Within LAK, ScInAlN3 (P-3m1) (P-3m1 atomic arrangement with 17% mixed pairs) (remark: doubtful: it includes the strain energy of another functional's geometry) is found to have an energy relative to the P-3m1 order with 33% unlike pairs of -5.705 meV/atom.
Within r2SCAN+rVV10, Hf3S4Se2 (P-3m1) (P-3m1 atomic arrangement with 17% mixed pairs) (remark: doubtful: it includes the strain energy of another functional's geometry) is found to have an energy relative to the P-3m1 order with 33% unlike pairs of 3.229 meV/atom.